Simulation summary

[r2SCAN ΔSCF on r2SCAN+rVV10 geometries] clean Si(100)-p(2×2) with buckled dimers, surface Si atom (bonded to 3 Si, and to N of the adsorbate; 0.3 Å below the adsorbate-free surface's top heavy atom; one of 2 alike) beside intact adsorbed SiH2(NEt2)2, coverage 0.42 per nm² (remark: its lab check passed, but had no case like this; partly dissociated, with a bond stretched by over 18%; at best metastable, as a reacted form is lower): Si 2p3/2 core-level binding energy (CLBE, from the surface's pre-adsorption vacuum level, aligned to one measured peak) = 104.70 eV, XPS chemical shift of Si 2p3/2 from the substrate component = 0.45 eV, initial-state contribution to the substrate-referenced silicon 2p3/2 binding-energy shift = 0.35 eV, core-hole screening contribution to the Si 2p3/2 BE shift relative to the substrate signal = 0.10 eV
[PBEsol ΔSCF on r2SCAN+rVV10 geometries] Si0.5Ge0.5(100)(2×1) surface with one chlorine atom bonded to each end of every dimer, Si atom (in H8NSi3; bonded to 2 H and N, and to Cl of the surface) of reacted trisilylamine (split into ClH8NSi3 (with Cl from the slab, with no bond to the surface) and H (on Ge)), coverage 0.82 per nm² (remark: its lab check passed, but had no case like this; one random arrangement of the alloy; other products may be lower): Si 2p3/2 core-level binding energy (CLBE, from the surface's pre-adsorption vacuum level, aligned to one measured peak) = 107.04 eV, XPS chemical shift of Si 2p3/2 from the substrate component = 1.67 eV
[HSE06 ΔSCF on r2SCAN+rVV10 geometries] dried a-SiO2 slab with a free OH coverage of 1.4 nm⁻² and strained Si exposed at the surface, surface Si atom (bonded to 4 O, and to O of the adsorbate; 1.5 Å below the adsorbate-free surface's top heavy atom) beside intact adsorbed Si(OEt)4, coverage 0.69 per nm² (remark: its lab check passed, but had no case like this; one small patch, and a learned potential made the glass; the surface is metastable, as it has a lower form; at best metastable, as a reacted form is lower): Si 2p3/2 core-level binding energy (CLBE, from the surface's pre-adsorption vacuum level, aligned to one measured peak) = 109.52 eV, XPS chemical shift of Si 2p3/2 from the substrate component = 0.67 eV
[PBEsol ΔSCF on r2SCAN+rVV10 geometries] β-Si3N4 (10-10) surface without adsorbates, Si atom (bonded to 3 C and N) of intact adsorbed SiMe3(NMe2), coverage 0.76 per nm² (remark: its lab check passed, but had no case like this; a bond of the surface opens): Si 2p3/2 core-level binding energy (CLBE, from the surface's pre-adsorption vacuum level, aligned to one measured peak) = 107.15 eV, XPS chemical shift of Si 2p3/2 from the substrate component = -0.12 eV
[r2SCAN ΔSCF on r2SCAN+rVV10 geometries] bare CoSi2(111), ending in a Si-Co-Si trilayer, surface Si atom (bonded to 3 Co and 2 Si, and to Cl of the adsorbate; level with the adsorbate-free surface's top heavy atom; one of 2 alike) beside intact adsorbed GaCl3, coverage 0.91 per nm² (remark: its lab check passed, but had no case like this; partly dissociated, with a bond stretched by over 18%; at best metastable, as a reacted form is lower): Si 2p3/2 BE (vs. EF, one-point calibration to experiment) = 99.69 eV, XPS chemical shift of Si 2p3/2 from the substrate component = 0.30 eV, initial-state contribution to the substrate-referenced silicon 2p3/2 binding-energy shift = 0.35 eV, core-hole screening contribution to the Si 2p3/2 BE shift relative to the substrate signal = -0.05 eV
[r2SCAN ΔSCF on r2SCAN+rVV10 geometries] clean (10-10) surface of GaN, Si atom (bonded to 2 H and 2 I) of intact adsorbed SiH2I2, coverage 1.01 per nm² (remark: its lab check passed, but had no case like this; at best metastable, as a reacted form is lower; less sure, as electrons probably drifted into a level that the hole pulls down): Si 2p3/2 core-level binding energy (CLBE, from the surface's pre-adsorption vacuum level, aligned to one measured peak) = 107.53 eV
[r2SCAN ΔSCF on r2SCAN+rVV10 geometries] 0.25 ML O(hcp)/Ru(0001)-(2×2), Si atom (bonded to H, and to O and 2 Ru of the surface) of intact adsorbed SiH2, coverage 0.99 per nm² (remark: its lab check passed, but had no case like this; a bond of the surface opens): Si 2p3/2 BE (vs. EF, one-point calibration to experiment) = 99.67 eV